First-principles data

- Ca2Ag8BiSb [No. 115], +4.5% [100]/[001] shear strain: HSE06 calculated band gap 0.0 eV
- K2O (potassium oxide), sheet: WC EA 1.0 eV
- In2AlP2As [No. 156], biaxially strained by +1.6% in the (0001) plane, cell otherwise fixed: r²SCANh calculated lowest direct bandgap 1.444 eV
- Ag2In2Te3S [No. 5]: PBEsol ΔHf -0.3 eV atom⁻¹
- Ti2PtCuAl2 [No. 187], uniaxial strain ∥ [1-100]: -1.6%: optB86b-vdW density of electronic states g(E) within roughly 0.2 eV on either side of the Fermi level 0.904 states/eV per atom
- Ag3CuBr8 [No. 166]: OFR2 density of electronic states g(E) within roughly 0.4 eV on either side of the Fermi level 0.865 states/eV per atom
- Ag4Ni4Bi [No. 139]: HSE06 (remark: doubtful) atomic volume 17 Å^3/atom
- Pt5Ag4 [No. 87]: PBEsol ΔHf 0.0 eV atom⁻¹